{"compound": "Nb", "space_group": "Im-3m", "system": "dilute Ge solute", "method": "r2SCAN", "remark": "it replaces Nb", "solution energy relative to the elemental solute [eV]": -1.00, "ΔH_sol at saturation [eV]": 0.53, "solute misfit volume [Å³ per solute atom]": -3.7, "vacancy–solute binding energy at the most strongly binding neighbor site [eV]": 0.47}
{"compound": "tetragonal HfH2", "system": "dilute-limit Al incorporation", "method": "r2SCAN", "remark": "it replaces Hf; with a chemical potential of -0.38 eV for the replaced atom", "solution energy relative to the elemental solute [eV]": 3.18}